Calculated properties

| crystal | space group | system | theory | remark | energy of substitution [eV] |
|---|---|---|---|---|---|
| ScHf$_{2}$Pt$_{2}$ | P4/mbm | $\mathrm{Ti_{Sc}}$ defect, on 1 of 6 sublattice sites | optB88-vdW | doubtful: it includes the strain energy of another functional's geometry | 0.56 |
| alpha-tantalum hemicarbide | - | $\mathrm{La_{Ta}}$ defect, on 1 of 18 sublattice sites | PET-OMat-S (machine-learned potential) | - | 4.04 |
| AgIn$_{5}$ | I4/mcm | $\mathrm{Pb_{In}}$ defect (9-fold site), on 1 of 20 sublattice sites | SevenNet-l3i5 (machine-learned potential) | - | 0.14 |
| chalcopyrite copper aluminum disulfide | I$\bar{4}$2d | $\mathrm{Sn_{Cu}}$ defect, on 1 of 10 sublattice sites | optB86b-vdW | doubtful: it includes the strain energy of another functional's geometry | 2.98 |
| La$_{2}$Ir$_{4}$AsP$_{3}$ | P$\bar{4}$m2 | $\mathrm{Si_{As}}$ defect, on 1 of 4 sublattice sites | PBEsol | - | -0.77 |
| β-yttrium disilicate | - | $\mathrm{Mo_{Si}}$ defect, on 1 of 6 sublattice sites | HSE06 | - | 4.59 |
| Cs$_{4}$KCuO$_{2}$Se | P4/mmm | $\mathrm{I_{Se}}$ defect, on 1 of 4 sublattice sites | r2SCAN+D4 | - | 0.30 |
| Hf$_{2}$Ti$_{2}$BiSb | I4mm | $\mathrm{In_{Sb}}$ defect, on 1 of 5 sublattice sites | PBEsol | - | 1.21 |
| Pt$_{3}$Bi$_{2}$Se$_{2}$ | I2$_{1}$3 | $\mathrm{Br_{Se}}$ defect, on 1 of 8 sublattice sites | r2SCAN | - | 0.68 |
| Sc5Sn3 | P63/mcm | Bi substituting for Sn, 1 in 12 | PBEsol | - | 0.11 |
| Mn2CoPtNi2Al2 | P-4m2 | Mo substituting for Mn, 1 in 8 | SevenNet-l3i5 (machine-learned potential) | - | 0.99 |
| AuIn$_{2}$ | P31m | $\mathrm{Ag_{Au}}$ defect (site 1 of 2), on 1 of 9 sublattice sites | r2SCAN | - | 0.67 |
| Pt$_{2}$CuAl | P4/mmm | $\mathrm{Sn_{Al}}$ defect, on 1 of 8 sublattice sites | r2SCAN+SOC | doubtful: it includes the strain energy of another functional's geometry | 1.77 |
| Rb$_{5}$NaO$_{2}$Te | P4/mmm | $\mathrm{As_{Te}}$ defect, on 1 of 4 sublattice sites | r2SCAN+D3(BJ) | - | 2.87 |
| MgAu$_{5}$Ag$_{2}$ | C2/m | $\mathrm{Cd_{Mg}}$ defect, on 1 of 4 sublattice sites | r2SCAN+SOC | doubtful: it includes the strain energy of another functional's geometry | 1.08 |
| TaWV$_{2}$S$_{8}$ | P$\bar{6}$m2 | $\mathrm{Cl_{S}}$ defect (site 4 of 4), on 1 of 24 sublattice sites | LDA | doubtful: it includes the strain energy of another functional's geometry | 0.66 |
| L12 Ni$_{3}$Ge | - | $\mathrm{Ru_{Ge}}$ defect, on 1 of 8 sublattice sites | r2SCAN | - | 2.05 |
| Cu$_{5}$Al$_{4}$ | I4/mmm | $\mathrm{Ni_{Cu}}$ defect (next to 4 Al and 8 Cu), on 1 of 15 sublattice sites | AM05 | doubtful: it includes the strain energy of another functional's geometry | -0.75 |
| Pb5Ge3O11 | P3 | Sb substituting for Pb (site 7 of 9), 1 in 15 | PBEsol | - | 1.74 |
| CdHg$_{2}$S$_{2}$Se | Cmc2$_{1}$ | $\mathrm{Te_{S}}$ defect, on 1 of 12 sublattice sites | LDA | doubtful: it includes the strain energy of another functional's geometry | 0.53 |
| Ag$_{2}$PbSnCl$_{6}$ | R3 | $\mathrm{F_{Cl}}$ defect (site 1 of 2), on 1 of 24 sublattice sites | PBEsol | - | -1.38 |
| hexagonal lanthanum oxide | P$\bar{3}$m1 | $\mathrm{Se_{O}}$ defect (6-fold site), on 1 of 18 sublattice sites | r2SCAN+D3(BJ) | - | 2.82 |
| NbMo2ReS8 | Pmm2 | P substituting for S (next to 1 Mo and 2 Re), 1 in 16 | r2SCAN+D3(BJ) | - | 0.37 |
| MgTe | F-43m | Bi substituting for Mg, 1 in 16 | SevenNet-l3i5 (machine-learned potential) | - | 2.25 |
| Ba$_{5}$Cr$_{5}$O$_{14}$ | P$\bar{3}$m1 | $\mathrm{W_{Cr}}$ defect (site 3 of 3), on 1 of 5 sublattice sites | HSE06 | not the ground state; doubtful: it includes the strain energy of another functional's geometry | -0.06 |
| Nb$_{2}$CN | Cmc2$_{1}$ | $\mathrm{B_{N}}$ defect, on 1 of 8 sublattice sites | PBEsol | - | 3.68 |
| Ba$_{2}$Au$_{3}$Si | Pmm2 | $\mathrm{Zn_{Au}}$ defect (next to 2 Si), on 1 of 12 sublattice sites | SevenNet-l3i5 (machine-learned potential) | - | 0.53 |
| ZrTiSi$_{2}$O$_{8}$ | Cm | $\mathrm{Hf_{Ti}}$ defect, on 1 of 4 sublattice sites | r2SCAN | doubtful | -1.42 |
| Ir$_{2}$Si | Pnma | $\mathrm{Cu_{Si}}$ defect, on 1 of 8 sublattice sites | r2SCAN | - | 2.20 |
| GeSi$_{11}$ | R3 | $\mathrm{N_{Ge}}$ defect, on 1 of 4 sublattice sites | LDA | doubtful: it includes the strain energy of another functional's geometry | 0.18 |
| Ag2ZnSnTe4 | I-42m | Cd substituting for Zn, 1 in 4 | HSE06 | doubtful: it includes the strain energy of another functional's geometry | -0.01 |
| tetragonal lead titanate | - | $\mathrm{Sb_{Pb}}$ defect, on 1 of 8 sublattice sites | HSE06 | doubtful: it includes the strain energy of another functional's geometry | 1.66 |